Calculated properties

[r²SCAN+rVV10] BN in Fmm2, sheet, 4 layers: harmonic mean of the directional hole effective masses = 0.717 m0
[PET-OMat-S (machine-learned potential)] Si4C in I-4m2, (100) surface, 7.0 Å film (remark: doubtful: the cells may differ in a second way, such as a distortion that only some of them made, so their differences needn't come from the stated change): surface energy γ = 1.3 J/m²
[DFT (PBE)] GeSi3C3Sn in Cm, (010) surface, 6.9 Å film: ionization potential (IP) = 4.6 eV
[WC] TiBiSc₂O₆ in R3: magnetic moment per atom = 0.1 μB/atom
[WC] LaPtNiSi2 in I4mm: calculated energy band gap = 0.0 eV
[optB88-vdW] WSnSe₄ in Imma: formation energy from the elements = -0.3 eV atom⁻¹
[PW91] hafnium(IV) telluride (HfTe₂) in P-3m1, 2D slab, 5-layer slab: near-Fermi-level density of states (DOS, window half-width ≈ 0.2 eV) = 0.294 states/eV per atom
[DFT-LDA] chromium silicon tritelluride (CrSiTe₃) in R-3, neutral chromium self-interstitial, 30 atoms per supercell (remark: doubtful: the moment doesn't fit the electron count, so bands are partly filled on this k-mesh): total magnetization of the cell = 23.11 Bohr magnetons, highest spin moment of any atom = 3.381 Bohr magnetons